Simulation summary

With GGA-PBEsol, we obtain for PbSc2GeO6 (R3, no. 146) a CBM effective mass of 0.75 mₑ.